Calculated properties

Formula & Space group & Theory & Result & expt. \\
\hline
zinc-blende HfC & - & GGA-PBE & lattice constant a 5.041 Å; density 9.880 g/cm³; mean distance to the nearest neighbour 2.183 Å; shortest distance between two atoms 2.183 Å & HfC (Fm-3m): density = 12.7 g/cm³ (ceramic, 298 K) \\
KSbSe2 & P2/c & GGA-PBE & lattice constant a 6.685 Å; lattice constant b 6.631 Å; lattice constant c 13.54 Å & - \\